Calculated properties

Calculations on Cd4SnSb [P4/mmm] with GGA-PBEsol yield a ΔH_f of 0.09 eV per atom.